Within r²SCAN, Fe substituting for Ni in Ni2Mn3O8 (space group C2/m) (1 in 8) is found to have a lattice constant a of 9.330 Å, a lattice constant b of 5.666 Å, a lattice constant c of 4.857 Å, a mean distance from the doped site to its 5 nearest neighbours of 2.001 Å and a change in volume per atom of 0.608 %.
CaY3Al8 (space group R3m) was studied in r²SCAN, where its lattice constant a equals 5.572 Å and its lattice constant c equals 27.28 Å.
Within r²SCAN, Ru2Ni3Cu2 (space group No. 160) is found to have a lattice constant a of 2.587 Å and a lattice constant c of 43.15 Å.
Within r²SCAN, a germanium-for-silicon substitution (Ge_Si) in triuranium silicide (space group No. 140) (with 12.5% germanium) is found to have a lattice constant a of 5.963 Å, a lattice constant c of 8.546 Å, a mean distance from the doped site to its 12 nearest neighbours of 3.023 Å and a change in volume per atom of 0.384 %.